Calculated properties

Mg(0001)/1L Bi2Te3 contact by r2SCAN+rVV10 → unrelaxed work of separation 0.633 J/m², spacing 2.62 Å, work function of the contact 3.86 eV, change of vacuum level on adding the sheet 0.417 eV
Cu(100)/1L GaSe contact by r2SCAN+rVV10 → unrelaxed work of separation 0.693 J/m², spacing 2.42 Å, work function of the contact 4.63 eV, change of vacuum level on adding the sheet -0.573 eV
TaS2/1L ZrSe2 contact by r2SCAN+rVV10 → unrelaxed work of separation 0.267 J/m², spacing 3.31 Å, work function of the contact 6.13 eV, change of vacuum level on adding the sheet -0.179 eV
Co(10-10)/1L MoSi2N4 contact by r2SCAN+rVV10 → unrelaxed work of separation 0.588 J/m², spacing 2.46 Å, work function of the contact 4.88 eV, change of vacuum level on adding the sheet -1.34 eV